Calculated properties

Crystal; Case; Method; Remark; Shift in VB offset, ZrSe₂ VB top minus polar-layer VB top [eV]; Variation of the average electric potential at the ZrSe₂ atomic positions, measured from the corresponding polar-layer average [V]
ZrSe₂ monolayer supported on a polar α-In₂Se₃-like In₂S₃ monolayer; 1×1 overlayer on a 1×1 polar layer strained to match it, going from the state polarized away from ZrSe₂ to the state polarized toward it; rev-vdW-DF2 with spin-orbit coupling; "not checked against measurements; rough, as the gap is nearly or fully closed"; -1.348; 1.287